Simulation summary

Crystal  Case  Method  Remark  Result
F-terminated Si0.5Ge0.5(100)-(2×1) surface with one F per dimer atom  etch step F2(g) → F (on a further Si) + F (on its neighbour Ge and a further Si), with the surface's Ge-Si parted (the first reaction of F2 near the Ge-Ge back bond of (*Ge)GeF3; once the site has reacted with 2 F2), A = 1.22 nm² per surface cell  r2SCAN+rVV10  not checked against measurements; one random arrangement of the alloy  adsorption energy before reaction (negative if bound) -0.21 eV; reaction energy (from the separated reactants to the product) -5.88 eV
(2×1) Si(100) with H on every dimer atom, one each  etch step (*Ge)2(*GeH)SiF + HF(g) → (*Ge)(*GeH)SiF2 + *GeH (HF breaking the Si-Ge back bond; Ge in place of three of the site's Si neighbours), A = 1.18 nm² per surface cell  rev-vdW-DF2//r2SCAN+rVV10  not checked against measurements  adsorption energy before reaction (negative if bound) -0.32 eV; reaction energy (from the separated reactants to the product) -0.63 eV
amorphous Si3N4 with 4.3 NH2 and 4.3 NH per nm²  etch step (*N)3Si(NH2) + HF(g) → (*N)2SiF(NH2) + *NH (HF breaking the Si-N back bond), at the Si that starts bonded to N at 1.73, N at 1.73, N at 1.79 and N at 1.79 Å, whose 1.79 Å bond breaks, 1.16 nm² cell  RPBE//r2SCAN+rVV10  not checked against measurements; one patch of a glass that a learned potential made; one site of one small amorphous model; the surface is metastable, as it has a lower form  adsorption energy before reaction (negative if bound) -0.48 eV; reaction energy (from the separated reactants to the product, at the best site found) -1.66 eV
amorphous SiO2 with 4.1 F per nm²  etch step (*O)2SiF2 + CH3F(g) → (*O)SiF3 + *OCH3 (CH3F breaking the Si-O back bond), at the Si that starts bonded to F at 1.56, F at 1.58, O at 1.60 and O at 1.61 Å, whose 1.61 Å bond breaks, 1.45 nm² cell  HSE06-D3(BJ)//r2SCAN+rVV10  not checked against measurements; one patch of a glass that a learned potential made; one site of one small amorphous model; the surface is metastable, as it has a lower form  adsorption energy before reaction (negative if bound) -0.30 eV; reaction energy (from the separated reactants to the product) -0.25 eV
otherwise H-terminated Ge(110)  reaction Ga(CH3)3(g) → Ga(CH3)2* + CH3* (dissociative adsorption) at two bonded surface atoms (bare Ge and bare Ge), lateral cell area of 1.36 nm²  RPBE//r2SCAN+rVV10  not checked against measurements  adsorption energy before reaction (negative if bound) 0.15 eV; reaction energy (from the separated reactants to the product) -0.90 eV
F-covered monoclinic HfO2(-111), 18.3 F atoms/nm²  ligand transfer F* + TiCl4 → Cl* + TiFCl3, which hands Cl to a top Hf atom (originally bonded to 5 F and 3 O; already with 1 Cl in place of as many F), A = 1.31 nm² per surface cell  rev-vdW-DF2//r2SCAN+rVV10  not checked against measurements; the starting surface has a lower form; the surface is metastable, as it has a lower form  adsorption energy before reaction (negative if bound) -0.22 eV; reaction energy (from the separated reactants to the adsorbed products, before desorption) 0.10 eV
H-covered 4H-SiC(0001)  reaction SiH2Cl2(g) + H* → SiH2Cl* + HCl(g) (exchange with a surface group; the two bonds swap partners) at a surface Si atom, 0.98 nm² cell  ωB97M-V//r2SCAN+rVV10  not checked against measurements  adsorption energy before reaction (negative if bound) -0.26 eV; reaction energy (from the separated reactants to the separated products) 1.09 eV; reaction energy (from the separated reactants to the adsorbed products, before desorption) 0.88 eV; desorption energy of the gaseous product 0.21 eV
hydroxylated α-Al2O3(0001) with 15.3 bridging OH/nm²  reaction O-H* + SiMe3(NEt2) → O-SiMe3* + HNEt2 (first ligand exchange), lateral cell area of 1.37 nm²  RPBE//r2SCAN+rVV10  not checked against measurements  adsorption energy before reaction (negative if bound) 0.54 eV; reaction energy (from the separated reactants to the separated products) 0.21 eV; reaction energy (from the separated reactants to the separated products, at the best site found) 0.09 eV; reaction energy (from the separated reactants to the adsorbed products, before desorption) 0.55 eV; desorption energy of the gaseous product -0.35 eV